Computed values

With r2SCAN meta-GGA, we obtain for UCuAs2 [P4/nmm] (+0.5% biaxial strain in the (001) plane) (remark: doubtful: differences from other cells or methods may come from unequal k-meshes, smearings or other settings) a maximum site-projected spin moment of 2.245 μ_B.

Calculations on carbon dioxide [R-3c] with BLYP+D3 yield a calculated band gap of 6.7 eV.

Calculations on Ru3Ni3Ge2Si2 [Cm] (-1% biaxial strain in the (010) plane) with r2SCAN meta-GGA yield a maximum first-shell Ru–neighbour separation r_max of 3.167 Å and a (010) out-of-plane strain of 0.991 %.

With PET-OMat-S (machine-learned potential), we obtain for ordered Hg0.5Cd0.5S0.75Te0.25 [P4mm] a ΔEf of -0.2 eV atom⁻¹.

With DFT (PBEsol), we obtain for sinoite (disilicon dinitride oxide) (+1.2% shear strain between [100] and [010]) an electron band mass of 0.46 m_e.

With DFT (PBEsol), we obtain for In3BP4 [R3m] a ΔEf of 0.1 eV atom⁻¹.

With MACE-MPA-0 (machine-learned potential), we obtain for Y3AsO6 [R-3] an elastic modulus C44 of 47.78 GPa, a ν_VRH of 0.333, a longitudinal wave speed cL in a polycrystal of 6.346 km/s, a polycrystalline shear wave velocity of 3.173 km/s and a Debye temperature derived from elastic moduli of 431.6 K.

With MACE-MPA-0 (machine-learned potential), we obtain for RuCu4Al2 [I4mm] (remark: without LO-TO splitting) a maximum zone-center phonon frequency (no LO-TO splitting) of 278 cm⁻¹.